DFT results

Calculations on a Zn atom (bonded to 4 O; 3.59 Å from the defect) at interstitial H (charge -1; as H on metal; nearest metals Ga at 1.6 Å, Zn at 1.7 Å, In at 2.9 Å, Zn at 3.0 Å and Zn at 3.5 Å) in amorphous InGaZnO₄ with r2SCAN (remark: not checked against measurements; a learned potential made the glass; usually not the lowest form at this charge; includes a lasting rearrangement of the glass; without the cell's charged background, about 0.2 eV higher per unit of positive charge; with the core hole its sign may differ) yield an initial-state Zn 1s binding-energy shift (relative to its element's mean in the defect-free film) of 0.14 eV and an initial-state Zn 1s binding-energy shift (relative to the same atom without the defect) of -0.20 eV.